hexagonal Zr2ThI6 (No. 193) was studied in r²SCAN+rVV10, where its first-step mass loss due to I release equals 32.4 %.